[PBE+D3(BJ)] hafnium zirconium titanium sulfide Hf2ZrTiS8 (No. 12), two-dimensional structure, 2 layers: hole mass (harmonic mean over directions) = 0.233 m_e
[GLLB-SC] WMoS3Te (No. 31): hole mass (harmonic mean over directions) = 0.855 m_e
[r²SCAN] HfZrSn2O8 (Pmm2) (remark: doubtful: two programs disagree under PBEsol): hole mass (harmonic mean over directions) = 4.637 m_e
[rev-vdW-DF2] BN (No. 42): hole mass (harmonic mean over directions) = 0.925 m_e
[r²SCAN] Sn2GeSiO8 (Pmmm): hole mass (harmonic mean over directions) = 1.554 m_e
[PBE+D3(BJ)] BiSbTe3 (No. 160), two-dimensional structure, 1 layer: hole mass (harmonic mean over directions) = 0.376 m_e
[LDA] NaInF4 (R-3m) (remark: doubtful): hole mass (harmonic mean over directions) = 4.866 m_e
[PBE+D3] In2AlAs3 (Pm) (remark: doubtful: the gap is so narrow that the bands may be inverted): hole mass (harmonic mean over directions) = 0.060 m_e